DFT (r2SCAN) predicts that vacancy-mediated migration of palladium in vanadium aluminium carbide (V₂AlC) (No. 194) (on the Al sublattice, in a pair with one Al vacancy) has a magnetic moment of Pd (in the lowest state) of 0 μB, a relaxation volume (in the lowest state) of 1.3 Å³, a shortest Pd-V distance (in the lowest state) of 2.75 Å and a shortest Pd-Al distance (in the lowest state) of 2.78 Å. DFT (r2SCAN) predicts that palladium at an interstitial site in zirconium (Zr) (No. 194) has a magnetic moment of Pd of 0 μB, a relaxation volume of 17.2 Å³ and a shortest Pd-Zr distance of 2.52 Å.